Simulation summary

Cd3SbBr3 [Pm-3m], -3.6% biaxial strain in the (111) plane by LDA => reflectance at 589 nm 30.45 %, refractive index at 589 nm 2.912, extinction coefficient at 589 nm 1.202, refractive index at 193 nm 1.408, extinction coefficient at 193 nm 1.223